DFT results

Q: What does HSE06 give for intralayer Cu interstitial in free-standing monolayer 2H-MoSe2 (remark: the same atoms are lower as another defect; such sites, shapes and spins missed their lab check)?
A: The d_min(Cu–Se) in charge state +1 is 2.21 Å, the atomic charge of Cu by Bader partitioning, total charge +1 is 0.26 e, the total spin magnetisation (q = 0) is 1 Bohr magnetons, the d_min(Cu–Se) in charge state 0 is 2.29 Å and the atomic charge of Cu by Bader partitioning, total charge 0 is 0.18 e.

Q: What does DD-RSH-CAM give for Cu_{i} in rock salt PbSe (space group Fm-3m, no. 225)?
A: The nearest-neighbour distance d_NN of Cu (neighbour: Se), charge +1 is 2.54 Å.

Q: What does r²SCAN give for Cu_{Mg} in ordered Mg0.125Zn0.875Se (space group F-43m, no. 216) (chemically ordered alloy)?
A: The nearest-neighbour distance d_NN of Cu (neighbour: Se), charge 0 is 2.41 Å, the displacement of Cu from the lattice site in charge state 0 is 0.03 Å, the nearest-neighbour distance d_NN of Cu (neighbour: Se), charge -1 is 2.40 Å and the displacement of Cu from the lattice site in charge state -1 is 0.01 Å.